First-principles data

| Compound | Symmetry | Method | λe-ph |
|---|---|---|---|
| SrPtGe | P213 | linear response in PBEsol | 0.20 |